DFT results

At the HISS level, an O vacancy defect paired with C substituting for Al (VO–CAl) in alpha-Al2O3 [R-3c] (μ_tot(q = +1) = 0 μB, μ_tot(q = 0) = 1 μB, q = +1 in a metastable atomic configuration) (remark: it has rearranged away from the named sites; one charge is never the lowest (negative U); such values missed their lab check) shows a luminescence band width at 0 K for capture of an electron by the defect with charge +1 of 0.89 eV and an emission bandwidth at 0 K for hole capture by a center of charge 0 of 0.88 eV. At the HSE06 hybrid DFT level, a N vacancy defect paired with Hf substituting for Al (VN–HfAl) in 2H-AlN (N↑ − N↓ equivalent to 1 μB at q = +3 and 0 μB at q = +2) (remark: the pair isn't bound at some charges; such values missed their lab check) shows a luminescence band width at 0 K for capture of an electron by the defect with charge +3 of 0.48 eV. At the HISS level, a C interstitial (C_{i}) in 3C-SiC [F-43m] (N↑ − N↓ equivalent to 0 μB at q = +2 and 1 μB at q = +1) (remark: such values missed their lab check) shows an emission bandwidth at 0 K for hole capture by a center of charge +1 of 0.47 eV. At the HISS level, interstitial Cr paired with an Au substitutional (Cr_{i}–Au_{Si}) in diamond cubic Si (N↑ − N↓ equivalent to 3 μB at q = 0 and 4 μB at q = -1) (remark: such values missed their lab check) shows a luminescence band width at 0 K for capture of an electron by the defect with charge 0 of 0.09 eV and an emission bandwidth at 0 K for hole capture by a center of charge -1 of 0.11 eV. At the HISS level, interstitial H paired with a C interstitial (H_{i}–C_{i}) in C [Fd-3m] (N↑ − N↓ equivalent to 1 μB at q = 0 and 0 μB at q = -1) (remark: such values missed their lab check) shows a luminescence band width at 0 K for capture of an electron by the defect with charge 0 of 0.18 eV and an emission bandwidth at 0 K for hole capture by a center of charge -1 of 0.19 eV. According to HSE06 hybrid DFT, interstitial H paired with F substituting for O (H_{i}–F_{O}) in HfZrO4 [Pc] (O site, 1 Hf + 2 Zr neighbours at a mean 2.11 Å, net moment 0 μB at charge +2 and 1 μB at charge +1) (remark: one charge is never the lowest (negative U); the pair isn't bound at some charges; the host also self-traps holes; such values missed their lab check) has an emission bandwidth at 0 K for hole capture by a center of charge +1 of 0.56 eV. According to HISS, Ir substituting for Ti (IrTi) in antiferrodistortive SrTiO3 (N↑ − N↓ equivalent to 2 μB at q = +1 and 1 μB at q = 0) (remark: depends on the cell's size; may include a distortion of the host itself; such values missed their lab check) has a luminescence band width at 0 K for capture of an electron by the defect with charge +1 of 0.57 eV and an emission bandwidth at 0 K for hole capture by a center of charge 0 of 0.56 eV. According to DD-r2SCAN, N on O's site next to a vacancy of O in bixbyite In2O3 [Ia-3] (net spin 0 μB at charge +3 and 1 μB at charge +2, in a metastable form at charge +2) (remark: one charge is never the lowest (negative U); the pair isn't bound at some charges; the host also self-traps holes; such values missed their lab check) has an emission bandwidth at 0 K for hole capture by a center of charge +2 of 0.41 eV. According to DD-r2SCAN, a N vacancy defect paired with B substituting for Si (VN–BSi) in β-Si3N4 [P6_3/m] (N site in a shell of 3 Si, mean radius 1.73 Å, charge states +1 and 0 with net moments of 1 μB and 0 μB respectively) (remark: one charge is never the lowest (negative U); such values missed their lab check) has a luminescence band width at 0 K for capture of an electron by the defect with charge +1 of 0.68 eV. According to HISS, Sn substituting for Y (SnY) in cubic Y2O3 (Y site in a shell of 6 O, mean radius 2.28 Å, charge states 0 and -1 with net moments of 1 μB and 0 μB respectively) (remark: one charge is never the lowest (negative U); such values missed their lab check) has a luminescence band width at 0 K for capture of an electron by the defect with charge 0 of 0.57 eV. According to HISS, As substituting for N paired with As substituting for N (AsN–AsN) in wurtzite GaN [P6_3mc] (N↑ − N↓ equivalent to 1 μB at q = +1 and 0 μB at q = 0) (remark: such values missed their lab check) has a luminescence band width at 0 K for capture of an electron by the defect with charge +1 of 0.39 eV and an emission bandwidth at 0 K for hole capture by a center of charge 0 of 0.35 eV. According to HSE06 hybrid DFT, a N antisite on the O site (NO) in sinoite (Si2N2O) (N↑ − N↓ equivalent to 1 μB at q = 0 and 0 μB at q = -1) (remark: such values missed their lab check) has a luminescence band width at 0 K for capture of an electron by the defect with charge 0 of 0.66 eV and an emission bandwidth at 0 K for hole capture by a center of charge -1 of 0.61 eV. At the HSE06 hybrid DFT level, Hf on Ga's site in zinc-blende GaP [F-43m] (net spin 1 μB at charge 0 and 2 μB at charge -1) (remark: such values missed their lab check) shows an emission bandwidth at 0 K for hole capture by a center of charge -1 of 0.11 eV. According to DD-r2SCAN, Pb substituting for Zr (PbZr) in monoclinic ZrO2 [P2_1/c] (N↑ − N↓ equivalent to 0 μB at q = 0 and 1 μB at q = -1) (remark: one charge is never the lowest (negative U); the host also self-traps holes; such values missed their lab check) has an emission bandwidth at 0 K for hole capture by a center of charge -1 of 0.60 eV. At the DD-r2SCAN level, interstitial H (H_{i}) in 2H-MoS2 (N↑ − N↓ equivalent to 1 μB at q = 0 and 0 μB at q = -1) (remark: such values missed their lab check) shows an emission bandwidth at 0 K for hole capture by a center of charge -1 of 0.10 eV. According to HSE06 hybrid DFT, an O vacancy defect paired with Ti substituting for Hf (VO–TiHf) in monoclinic HfO2 (O site in a shell of 3 Hf, mean radius 2.08 Å, charge states +1 and 0 with net moments of 1 μB and 2 μB respectively) (remark: the host also self-traps holes; such values missed their lab check) has an emission bandwidth at 0 K for hole capture by a center of charge 0 of 0.50 eV. According to HSE06 hybrid DFT, Mn on Sn's site in rutile SnO2 [P42/mnm] (net spin 3 μB at charge 0 and 4 μB at charge -1) (remark: such values missed their lab check) has an emission bandwidth at 0 K for hole capture by a center of charge -1 of 0.55 eV. According to HISS, Ge substituting for Cd (GeCd) in zinc-blende CdTe (N↑ − N↓ equivalent to 1 μB at q = +1 and 0 μB at q = 0) (remark: such values missed their lab check) has a luminescence band width at 0 K for capture of an electron by the defect with charge +1 of 0.16 eV and an emission bandwidth at 0 K for hole capture by a center of charge 0 of 0.14 eV. According to HSE06 hybrid DFT, P substituting for O (PO) in wurtzite ZnO [P6_3mc] (N↑ − N↓ equivalent to 1 μB at q = 0 and 0 μB at q = -1) (remark: such values missed their lab check) has an emission bandwidth at 0 K for hole capture by a center of charge -1 of 0.36 eV. According to r2SCAN meta-GGA, Os substituting for Ga (OsGa) in zinc-blende GaAs [F-43m] (N↑ − N↓ equivalent to 1 μB at q = 0 and 2 μB at q = -1) (remark: the spin is unsure; one charge would lose its carrier to a band; such values missed their lab check) has an emission bandwidth at 0 K for hole capture by a center of charge -1 of 0.11 eV. At the r2SCAN meta-GGA level, Cr on B's site in BN [F-43m] (net spin 4 μB at charge -1 and 5 μB at charge -2) (remark: such values missed their lab check) shows an emission bandwidth at 0 K for hole capture by a center of charge -2 of 0.52 eV. According to DD-r2SCAN, As substituting for Ga (AsGa) in monoclinic Ga2O3 (Ga site in a shell of 4 O, mean radius 1.84 Å, charge states +2 and +1 with net moments of 0 μB and 1 μB respectively) (remark: one charge is never the lowest (negative U); the host also self-traps holes; such values missed their lab check) has an emission bandwidth at 0 K for hole capture by a center of charge +1 of 0.71 eV.